Calculated properties

An In atom (bonded to 5 O; 3.18 Å from the defect) at interstitial H (charge +1; as a hydroxyl; nearest metals In at 2.5 Å, In at 2.6 Å, In at 2.8 Å, In at 2.9 Å and In at 2.9 Å) in non-crystalline In–Ga–Zn oxide with [In]:[Ga]:[Zn] = 10:1:1 was studied in LAK on r²SCAN geometries (remark: such values missed their lab check, which had only other elements; a learned potential made the glass; the structure isn't a minimum in HSE06; includes a lasting rearrangement of the glass), where its quadrupole coupling C_Q of ¹¹⁵In equals 120 MHz.